First-principles data

Crystal & Symmetry & Theory & Result \\
\hline
Ca$_3$Pt$_2$Ge$_4$ & C2/m & r2SCAN & second-order elastic constant C$_{44}$ 32.1 GPa; second-order elastic constant C$_{55}$ 40.0 GPa; second-order elastic constant C$_{66}$ 41.1 GPa; second-order elastic constant C$_{15}$ 4.0 GPa; second-order elastic constant C$_{25}$ -14.2 GPa; second-order elastic constant C$_{35}$ -16.7 GPa \\
YSc$_3$Hf & P$\bar{1}$ & r2SCAN & second-order elastic constant C$_{45}$ 0.7 GPa; second-order elastic constant C$_{46}$ 0.4 GPa; second-order elastic constant C$_{56}$ -3.3 GPa \\
YCo$_4$Si & P$\bar{6}$m2 & r2SCAN & d ln M/d ln V 1.04; hydrostatic bulk modulus 148 GPa \\
Mn$_2$Rh & Cmcm & r2SCAN & lightness in the CIE L*a*b* color space 81; a* (CIELAB colour) 2; b* value 1; C* 3 \\
BaRu$_4$As$_{12}$ & Im$\bar{3}$ & r2SCAN & modulus of rigidity (G) 82.0 GPa; E 203 GPa; Poisson ratio 0.24; mass per unit volume 7.56 g cm⁻³; hydrostatic bulk modulus 131 GPa; universal anisotropic index 0.01 \\
BaCeAg$_2$Br$_8$ & P$\bar{1}$ & r2SCAN+rVV10 & Ag 4d orbital occupancy per atom 9.9; mean energy of the filled silver 4d states measured from the valence band edge -2.39 eV; Ba 5p orbital occupancy per atom 6.0; mean energy of the filled barium 5p states measured from the valence band edge -12.34 eV; Ce 5d orbital occupancy per atom 2.0; Ce 4f orbital occupancy per atom 1.0 \\
CuGa$_2$AsSe$_2$ & I$\bar{4}$m2 & r2SCAN & Ga NQCC (absolute value) 12.5 MHz; highest-frequency Ga NQR line 6.67 MHz; electric field gradient V$_{zz}$ at As 0.83 ×10²¹ V/m²; η$_Q$(As) 0.00; As NQCC (absolute value) 6.23 MHz; highest-frequency As NQR line 3.11 MHz \\
ThCuIn & F-43m & HSE06 & calculated band gap E$_g$ 0.00 eV \\